{"compound": "C1 O3 Ru1", "space_group": "No. 167", "method": "HSE06", "calculated bandgap [eV]": 2.92}
{"compound": "Cs2 Hg5 Pd3", "space_group": "No. 166", "method": "r2SCAN", "density [g/cm3]": 9.03, "energy relative to competing phases [meV per atom]": -28, "crystal binding energy relative to isolated atoms [eV atom⁻¹]": 1.88, "DOS at the Fermi level [per eV per atom]": 0.23}
{"compound": "La3Mg4Ge4", "space_group": "Immm", "method": "r2SCAN", "net magnetization [μB per atom]": 0.06}
{"compound": "GaAs: GaAs with 3 As removed, in charge state −1, structure 390423", "method": "PBEsol", "E − E_start [eV]": -0.68}